Calculated properties

indium gallium oxide (amorphous, 1 In per 2 Ga), O atom (bonded to 1 In and 2 Ga; 2.76 Å from the defect) at interstitial H (charge +1; as a hydroxyl; nearest metals Ga at 2.4 Å, In at 2.5 Å, Ga at 2.6 Å, In at 2.7 Å and Ga at 2.8 Å)
functional: LAK on r2SCAN geometries
remark: such values missed their lab check; a learned potential made the glass
NQCC C_Q for ¹⁷O: 3.76 MHz

amorphous InGaZnO4 quenched at 3 K/ps, O atom (bonded to 1 In and 2 Ga; 2.76 Å from the defect) at an O vacancy holding one H (charge -1; as H on metal; the missing O was bonded to 3 In; nearest metals In at 1.6 Å, In at 2.1 Å, In at 2.2 Å, Ga at 2.9 Å and Ga at 3.5 Å)
functional: HSE06 on r2SCAN geometries
remark: such values missed their lab check; a learned potential made the glass; metals trap two of the electrons, and in HSE06 such forms are almost never as stable as charge +1
NQCC C_Q for ¹⁷O: 5.09 MHz

indium zinc oxide (amorphous, 1 In per 3 Zn), O atom (bonded to 1 In and 3 Zn at 1.93 to 2.10 Å), defect-free, melt-quenched sample 1
functional: r2SCAN with semicore states
remark: such values missed their lab check; a learned potential made the glass
NQCC C_Q for ¹⁷O: -1.82 MHz

amorphous 2:1:1 indium-gallium-zinc oxide, O atom (bonded to 2 In and 1 Ga; 2.98 Å from the defect) at an O vacancy holding one H (charge +1; as H on metal; the missing O was bonded to 2 In and 2 Zn; nearest metals Zn at 1.8 Å, Zn at 2.0 Å, In at 2.3 Å, In at 2.6 Å and Ga at 3.4 Å)
functional: LAK on r2SCAN geometries
remark: such values missed their lab check; a learned potential made the glass
NQCC C_Q for ¹⁷O: 4.39 MHz